DFT results

Q: What does PBEsol give for Cl at the grain boundary of a Σ3 (110) twist bicrystal of bcc Mo (GB solute coverage = 1.19 atoms nm⁻²) (remark: the same calculation in r2SCAN missed its lab check)?
A: The minimum segregation energy over all sites, relative to the most stable bulk Mo site (negative if bound) is -0.51 eV.